Computed values

Compound; System; Functional; Bader charge on the adsorbate (net) [e]; Adsorption-induced work function change [eV]; Highest harmonic vibrational frequency of the adsorbate [cm^-1]
O(ads) on Ir(211) with an existing CH₂CHCH₂ coverage of 1.8 nm⁻²; A = 1.09 nm²; rev-vdW-DF2; -0.77; 0.27; 568
N₂ adsorbed on Mo(110) with a precoverage of 1.7 C₆H₆ nm⁻²; A = 1.75 nm²; rev-vdW-DF2; -1.49; 0.02; 1053